DFT results

GaAs (F-43m), Bi on As's site at the As core of the perfect 60° dislocation, Burgers vector 1/2⟨110⟩, line along ⟨110⟩, glide plane (111), core structure: glide set, with a 5/7 ring and a single period, one defect per 16.0 Å of line by HSE06 on r2SCAN geometries (remark: the same calculation in r2SCAN missed its lab check in Si) → segregation energy to the dislocation with EF at VBM + 0.17 eV, sign chosen so that positive means attraction 1.08 eV, segregation energy to the dislocation with EF at VBM + 1.08 eV, sign chosen so that positive means attraction 0.54 eV
SiC (P63mc), interstitial B at the Si core of the basal 30° Shockley partial, 4H polytype, Burgers vector 1/3⟨1-100⟩, line along ⟨11-20⟩, glide plane (0001), core structure: glide set, with its core atoms paired along the line, one defect per 12.3 Å of line by HSE06 on r2SCAN geometries (remark: the same calculation in r2SCAN missed its lab check in Si) → segregation energy to the dislocation with EF at VBM + 0.72 eV, sign chosen so that positive means attraction 1.27 eV, segregation energy to the dislocation with EF at VBM + 2.96 eV, sign chosen so that positive means attraction 2.71 eV
Si (Fd-3m), V on Si's site at the Frank partial of vacancy type, Burgers vector 1/3⟨111⟩, line along ⟨110⟩, fault plane (111), core structure: 5/7 ring, with every atom fourfold, one defect per 15.4 Å of line by r²SCAN (remark: this method missed its lab check) → Eb to the dislocation (Eb > 0 attractive), EF at midgap, q_core = 0, q_bulk = -1 1.87 eV, binding energy to the dislocation in charge state 0 (positive = attractive) 2.16 eV, binding energy to the dislocation in charge state -1 (positive = attractive) 1.67 eV
InP (No. 216), manganese on the indium sublattice at the In-core 90° Shockley partial dislocation, Burgers vector 1/6⟨112⟩, line along ⟨110⟩, glide plane (111), core structure: glide set, with the double-period reconstruction, one defect per 16.7 Å of line by r²SCAN (remark: this method missed its lab check in Si; includes the potential of a charged line, which depends on the cell) → binding energy of the defect to the dislocation, positive for attraction, Fermi level 64% of the way from VBM to CBM, charge state +1 at the core vs -1 in the bulk 0.30 eV, binding energy to the dislocation in charge state +1 (positive = attractive) 1.46 eV, binding energy to the dislocation in charge state -1 (positive = attractive) -0.26 eV
Ge (Fd-3m), interstitial O at the 90° Shockley partial, Burgers vector 1/6⟨112⟩, line along ⟨110⟩, glide plane (111), core structure: glide set, with the single-period reconstruction, one defect per 16.1 Å of line by r²SCAN (remark: this method missed its lab check in Si) → segregation energy to the dislocation with EF at VBM + 0.02 eV, sign chosen so that positive means attraction 0.90 eV, segregation energy to the dislocation with EF at VBM + 0.25 eV, sign chosen so that positive means attraction 0.90 eV
AlN (P63mc), interstitial Be at the threading mixed (a+c) dislocation, Burgers vector 1/3⟨11-23⟩, line along [0001], glide plane (1-100), lowest core structure found, one defect per 10.0 Å of line by HSE06 on r2SCAN geometries (remark: the same calculation in r2SCAN missed its lab check in Si; the core shifts or is rebuilt, so it depends on the defects' spacing; may not be converged with the cell's size) → segregation energy to the dislocation with EF at VBM + 1.35 eV, sign chosen so that positive means attraction 3.47 eV, segregation energy to the dislocation with EF at VBM + 4.15 eV, sign chosen so that positive means attraction 6.71 eV